Task: estimate the r2SCAN result for GdCoIn$_5$ (P4/mmm).
Answer: DOS at E$_F$ 0.33 per eV per atom

Task: estimate the r2SCAN result for Ca$_3$Au$_4$Zn$_2$Sn$_2$ (P$\bar{3}$m1).
Answer: DOS at E$_F$ 0.48 per eV per atom

Q: What does r2SCAN+U give for ScW$_4$O$_{12}$ (C2/m)?
A: The DOS at E$_F$ is 0.099 per eV per atom.

Q: What does r2SCAN give for BaCo$_2$Ga$_9$ (P6/mmm)?
A: The DOS at E$_F$ is 0.14 per eV per atom.